DFT results

HfO₂ on InGaZn₄O₇ (both amorphous), Zn atom (bonded to 4 O at 1.90 to 2.04 Å; 2.5 Å from the defect's centre; 2.0 Å into the amorphous InGaZn4O7 from the interface) at an O vacancy with added 2 H (charge +2; 0.1 Å into the amorphous InGaZn4O7 from the interface) in a stack | HSE06 ΔSCF (remark: atoms' shifts narrowly missed their lab check; one small model of the interface; includes a wider rearrangement of the stack) | ΔEB(Zn 2p) relative to the same atom in the defect-free system: 0.45 eV
amorphous In-Zn-O with In:Zn = 1:3, metal with a share of the trapped electrons at interstitial H (charge -1; with two electrons trapped on metals) | LAK ΔSCF on r²SCAN geometries (remark: not checked against measurements; a learned potential made the glass; without the cell's charged background, about 0.2 eV higher per unit of positive charge; most sites may ionize in a larger cell; some sites include a lasting rearrangement of the glass; most sites are probably less stable than at charge +1) | ΔEB(Zn 2p) relative to the Zn average in the defect-free film (minimum of 9 Zn sites): -0.75 eV | Zn 2p core-level binding energy shift relative to the Zn average in the defect-free film (maximum over 9 sites where the atom is Zn): 0.08 eV
amorphous In-Ga-Zn oxide (In:Ga:Zn = 5:1:6), Zn atom (neighbours O at 1.97, 1.98 and 2.00 Å; H at 1.66 Å; nearest metal Zn at 2.99 Å; 1.66 Å from the defect) at interstitial H (charge -1; as H on metal; nearest metals Zn at 1.7 Å, Zn at 1.7 Å, Ga at 2.8 Å, Zn at 3.0 Å and In at 3.1 Å) | LAK ΔSCF on r²SCAN geometries (remark: not checked against measurements; a learned potential made the glass; usually not the lowest form at this charge; without the cell's charged background, about 0.2 eV higher per unit of positive charge) | Zn 2p chemical shift in binding energy, referenced to the average of all Zn sites in the defect-free film: 0.06 eV
amorphous InGaZnO₄ generated with a cooling rate of 3 K/ps, Zn atom (neighbours O at 1.93, 1.97, 2.07 and 2.13 Å; nearest metal Ga at 2.91 Å), defect-free, melt-quenched sample 1 | r²SCAN ΔSCF (remark: not checked against measurements; a learned potential made the glass) | Zn 2p chemical shift in binding energy, referenced to the average of all Zn sites in the defect-free film: 0.33 eV
amorphous Ga-Zn-O with Ga:Zn = 1:5, Zn atom (neighbours O at 1.97, 2.02 and 2.06 Å; H at 1.62 Å; nearest metal Zn at 2.69 Å; 1.62 Å from the defect) at interstitial H (charge -1; as H on metal; nearest metals Zn at 1.6 Å, Zn at 1.7 Å, Zn at 3.2 Å, Zn at 3.2 Å and Zn at 3.2 Å) | HSE06 ΔSCF on r²SCAN geometries (remark: not checked against measurements; a learned potential made the glass; usually not the lowest form at this charge; without the cell's charged background, about 0.2 eV higher per unit of positive charge) | Zn 2p chemical shift in binding energy, referenced to the average of all Zn sites in the defect-free film: 0.33 eV
amorphous Ga-Zn oxide (Ga:Zn = 1:2), Zn atom (with a share of the trapped electrons; neighbours O at 1.98, 2.04 and 2.04 Å; nearest metal Zn at 2.49 Å; 1.51 Å from the defect) at an O vacancy (charge 0; the missing O was bonded to 4 Zn; nearest metals Zn at 1.5 Å, Zn at 1.5 Å, Zn at 1.8 Å, Ga at 2.9 Å and Zn at 3.0 Å) | LAK ΔSCF on r²SCAN geometries (remark: not checked against measurements; a learned potential made the glass) | Zn 2p chemical shift in binding energy, referenced to the average of all Zn sites in the defect-free film: -0.27 eV
corundum (Al₂O₃), Zn_Al–Vac_O, charge +1, atom: Zn with 5 O at 1.91 to 2.10 Å, part of the defect | PBEsol ΔSCF on r²SCAN geometries (remark: such values missed their lab check, which had only other elements) | Zn 2p binding energy minus that of zinc substituting for aluminum in charge state -1: 1.46 eV
amorphous In-Ga-Zn oxide (In:Ga:Zn = 1:2:1), Zn atom (neighbours O at 1.91, 1.94 and 2.00 Å; H at 1.71 Å; nearest metal Ga at 2.86 Å; 1.71 Å from the defect) at an O vacancy holding two H (charge +2; as one H on metal and a hydroxyl; the missing O was bonded to 1 Ga and 3 Zn; nearest metals Zn at 1.8 Å, Zn at 1.9 Å, Zn at 2.1 Å, Ga at 2.4 Å and In at 3.4 Å) | r²SCAN ΔSCF (remark: not checked against measurements; a learned potential made the glass; without the cell's charged background, about 0.2 eV higher per unit of positive charge) | Zn 2p chemical shift in binding energy, referenced to the average of all Zn sites in the defect-free film: 0.40 eV
amorphous phase of In-Ga-Zn-O with 2:1:2 cation stoichiometry, Zn atom (neighbours O at 1.94, 1.95 and 2.08 Å; H at 1.70 Å; nearest metal Zn at 2.75 Å; 1.7 Å from the defect) at interstitial H (charge -1; as H on metal; nearest metals Zn at 1.7 Å, In at 1.8 Å, In at 2.4 Å, In at 3.1 Å and Zn at 3.6 Å) | HSE06 ΔSCF on r²SCAN geometries (remark: not checked against measurements; a learned potential made the glass; usually not the lowest form at this charge; without the cell's charged background, about 0.2 eV higher per unit of positive charge) | Zn 2p chemical shift in binding energy, referenced to the average of all Zn sites in the defect-free film: 0.05 eV
amorphous phase of In-Ga-Zn-O with 2:3:1 cation stoichiometry, Zn atom (neighbours O at 1.91, 1.96, 2.03 and 2.07 Å; nearest metal Ga at 2.98 Å), defect-free, melt-quenched sample 1 | HSE06 ΔSCF on r²SCAN geometries (remark: not checked against measurements; a learned potential made the glass) | Zn 2p chemical shift in binding energy, referenced to the average of all Zn sites in the defect-free film: 0.42 eV
amorphous phase of In-Ga-Zn-O with 3:1:1 cation stoichiometry, nearest metal to an H on metal at an O vacancy holding two H (charge 0) | LAK ΔSCF on r²SCAN geometries (remark: not checked against measurements; a learned potential made the glass) | avg. ΔBE(Zn 2p) (4 Zn sites, vs. mean Zn BE of the defect-free film): 0.13 eV | ΔEB(Zn 2p) relative to the Zn average in the defect-free film (minimum of 4 Zn sites): -0.26 eV | Zn 2p core-level binding energy shift relative to the Zn average in the defect-free film (maximum over 4 sites where the atom is Zn): 0.53 eV | Zn 2p ΔBE spread (1σ over the 4 selected sites that are Zn): 0.34 eV
Al₂O₃ on InGaZn₄O₇ (both amorphous), Zn atom (bonded to 3 O at 1.84 to 1.95 Å; 1.8 Å from the defect's centre; 1.6 Å into the amorphous InGaZn4O7 from the interface) at an O vacancy with added 2 H (charge +4; 0.1 Å into the amorphous InGaZn4O7 from the interface) in a stack | HSE06 ΔSCF (remark: atoms' shifts narrowly missed their lab check; one small model of the interface; includes a wider rearrangement of the stack; the passivant doesn't stay bonded at the defect) | ΔEB(Zn 2p) relative to the same atom in the defect-free system: 2.00 eV
amorphous phase of In-Ga-Zn-O with 3:1:2 cation stoichiometry, Zn atom (neighbours O at 1.85, 1.87 and 1.99 Å; nearest metal Zn at 3.10 Å; 1.89 Å from the defect) at an O vacancy (charge +2; the missing O was bonded to 3 In and 1 Zn; nearest metals Zn at 1.9 Å, In at 2.3 Å, In at 2.4 Å, In at 2.6 Å and In at 3.4 Å) | HSE06 ΔSCF on r²SCAN geometries (remark: not checked against measurements; a learned potential made the glass; includes a lasting rearrangement of the glass; without the cell's charged background, about 0.2 eV higher per unit of positive charge) | Zn 2p chemical shift in binding energy, referenced to the average of all Zn sites in the defect-free film: 0.68 eV
amorphous SiO2 on amorphous InGaZnO4 (model 2), Zn atom (bonded to 1 N at 1.93 Å and 3 O at 1.99 to 2.18 Å; bonded to the added N; 2.1 Å into the amorphous InGaZnO4 from the interface) at N on O's site with added H (charge 0; 0.6 Å into the amorphous InGaZnO4 from the interface) in a stack | HSE06 ΔSCF (remark: atoms' shifts narrowly missed their lab check; one small model of the interface) | ΔEB(Zn 2p) relative to the same atom in the defect-free system: 0.00 eV
wurtzite ZnO, Ge_Zn, charge +2, atom: Zn with 4 O at 1.93 to 2.11 Å, 3.3 Å from the defect | PBEsol ΔSCF on r²SCAN geometries (remark: such values missed their lab check, which had only other elements) | change in zinc 2p binding energy from its perfect-crystal value: 1.01 eV
amorphous phase of In-Ga-Zn-O with 1:3:6 cation stoichiometry, Zn atom (neighbours O at 1.96, 2.03, 2.21 and 2.27 Å; H at 1.63 Å; nearest metal Ga at 3.06 Å; 1.63 Å from the defect) at interstitial H (charge -1; as H on metal; nearest metals Zn at 1.6 Å, Zn at 1.7 Å, Ga at 2.3 Å, Zn at 2.8 Å and In at 3.1 Å) | r²SCAN ΔSCF (remark: not checked against measurements; a learned potential made the glass; usually not the lowest form at this charge; without the cell's charged background, about 0.2 eV higher per unit of positive charge) | Zn 2p chemical shift in binding energy, referenced to the average of all Zn sites in the defect-free film: -0.01 eV
amorphous In-Zn-O with In:Zn = 1:2, Zn atom (neighbours O at 1.90, 1.97 and 2.02 Å; H at 1.72 Å; nearest metal Zn at 2.75 Å; 1.72 Å from the defect) at an O vacancy holding one H (charge -1; as H on metal; the missing O was bonded to 1 In and 2 Zn; nearest metals Zn at 1.8 Å, Zn at 2.0 Å, In at 2.2 Å, In at 3.2 Å and Zn at 3.3 Å) | LAK ΔSCF on r²SCAN geometries (remark: not checked against measurements; a learned potential made the glass; it may ionize in a larger cell; metals trap two of the electrons, and in HSE06 such forms are almost never as stable as charge +1; without the cell's charged background, about 0.2 eV higher per unit of positive charge) | Zn 2p chemical shift in binding energy, referenced to the average of all Zn sites in the defect-free film: 0.19 eV
amorphous In-Zn-O with In:Zn = 1:5, Zn atom (neighbours O at 1.89, 1.96 and 2.00 Å; H at 1.71 Å; nearest metal Zn at 2.77 Å; 1.71 Å from the defect) at an O vacancy holding one H (charge +1; as H on metal; the missing O was bonded to 1 In and 3 Zn; nearest metals Zn at 1.9 Å, Zn at 2.0 Å, In at 2.4 Å, Zn at 2.8 Å and Zn at 3.1 Å) | HSE06 ΔSCF on r²SCAN geometries (remark: not checked against measurements; a learned potential made the glass; without the cell's charged background, about 0.2 eV higher per unit of positive charge) | Zn 2p chemical shift in binding energy, referenced to the average of all Zn sites in the defect-free film: 0.37 eV
amorphous phase of In-Ga-Zn-O with 4:1:1 cation stoichiometry, Zn atom (neighbours O at 1.91, 1.91 and 2.06 Å; H at 1.64 Å; nearest metal Ga at 3.01 Å; 1.64 Å from the defect) at an O vacancy holding one H (charge -1; as H on metal; the missing O was bonded to 3 In and 1 Zn; nearest metals Ga at 1.7 Å, In at 1.7 Å, In at 2.5 Å, In at 2.9 Å and Zn at 3.2 Å) | HSE06 ΔSCF on r²SCAN geometries (remark: not checked against measurements; a learned potential made the glass; metals trap two of the electrons, and in HSE06 such forms are almost never as stable as charge +1; without the cell's charged background, about 0.2 eV higher per unit of positive charge) | Zn 2p chemical shift in binding energy, referenced to the average of all Zn sites in the defect-free film: -0.37 eV
amorphous phase of In-Ga-Zn-O with 1:1:2 cation stoichiometry, Zn atom (with a share of the trapped electrons; neighbours O at 1.93, 2.05 and 2.25 Å; nearest metal Ga at 2.41 Å; 4.02 Å from the defect) at interstitial H (charge -1; as a hydroxyl; nearest metals Zn at 2.3 Å, Zn at 2.3 Å, Ga at 2.5 Å, Ga at 2.8 Å and In at 3.0 Å) | HSE06 ΔSCF on r²SCAN geometries (remark: not checked against measurements; a learned potential made the glass; metals trap two of the electrons, and in HSE06 such forms are almost never as stable as charge +1; without the cell's charged background, about 0.2 eV higher per unit of positive charge) | Zn 2p chemical shift in binding energy, referenced to the average of all Zn sites in the defect-free film: 0.26 eV
amorphous phase of In-Ga-Zn-O with 1:1:4 cation stoichiometry, Zn atom (neighbours O at 1.89, 1.91 and 1.92 Å; nearest metal Zn at 2.85 Å; 2.32 Å from the defect) at an O vacancy (charge +2; the missing O was bonded to 1 In, 1 Ga and 1 Zn; nearest metals In at 2.2 Å, Zn at 2.3 Å, Ga at 2.8 Å, Zn at 3.1 Å and Zn at 3.4 Å) | HSE06 ΔSCF on r²SCAN geometries (remark: not checked against measurements; a learned potential made the glass; without the cell's charged background, about 0.2 eV higher per unit of positive charge) | Zn 2p chemical shift in binding energy, referenced to the average of all Zn sites in the defect-free film: 0.93 eV
amorphous phase of In-Ga-Zn-O with 1:3:2 cation stoichiometry, Zn atom (with a share of the trapped electrons; neighbours O at 1.98, 2.04 and 2.19 Å; nearest metal Ga at 2.37 Å; 2.45 Å from the defect) at interstitial H (charge -1; as a hydroxyl; nearest metals Ga at 2.3 Å, Zn at 2.5 Å, Ga at 2.8 Å, Zn at 2.8 Å and Ga at 2.9 Å) | LAK ΔSCF on r²SCAN geometries (remark: not checked against measurements; a learned potential made the glass; metals trap two of the electrons, and in HSE06 such forms are almost never as stable as charge +1; without the cell's charged background, about 0.2 eV higher per unit of positive charge) | Zn 2p chemical shift in binding energy, referenced to the average of all Zn sites in the defect-free film: 0.04 eV
amorphous phase of In-Ga-Zn-O with 2:1:1 cation stoichiometry, Zn atom (neighbours O at 1.87, 2.06, 2.20 and 2.20 Å; H at 1.90 Å; nearest metal Ga at 2.85 Å; 1.9 Å from the defect) at an O vacancy holding two H (charge 0; as two H on metals; the missing O was bonded to 2 In and 2 Zn; nearest metals Zn at 2.0 Å, In at 2.1 Å, In at 2.2 Å, Zn at 2.5 Å and Zn at 3.4 Å) | LAK ΔSCF on r²SCAN geometries (remark: not checked against measurements; a learned potential made the glass) | Zn 2p chemical shift in binding energy, referenced to the average of all Zn sites in the defect-free film: 0.59 eV
amorphous phase of In-Ga-Zn-O with 2:2:1 cation stoichiometry, Zn atom (neighbours O at 1.91, 1.97, 2.00 and 2.07 Å; nearest metal Ga at 3.11 Å; 2.37 Å from the defect) at interstitial H (charge +1; as a hydroxyl; nearest metals Zn at 2.4 Å, Zn at 2.4 Å, In at 2.7 Å, In at 3.4 Å and Ga at 3.5 Å) | r²SCAN ΔSCF (remark: not checked against measurements; a learned potential made the glass; without the cell's charged background, about 0.2 eV higher per unit of positive charge) | Zn 2p chemical shift in binding energy, referenced to the average of all Zn sites in the defect-free film: 0.31 eV